DFT results

| Crystal | System | Method | Remark | BE(O 1s) relative to E_vac of the surface prior to adsorption (single-line experimental calibration) [eV] | Binding energy offset of the oxygen 1s photoemission peak from the substrate's own peak [eV] |
|---|---|---|---|---|---|
| pristine (001) facet of m-ZrO2 | O atom (in ClMoO2; bonded to Mo, and to Zr of the surface; O-Mo 1.77 Å, O-surface Zr 2.20 Å) of reacted MoO2Cl2 (split into ClMoO2 (on O and Zr) and Cl (on Zr)), adsorbed at a surface density of 0.93 × 10¹⁴ per cm² | HSE06 ΔSCF on r2SCAN+rVV10 geometries | its lab check passed, but had no case like this; the surface is metastable, as it has a lower form; other products may be lower | 536.27 | 0.59 |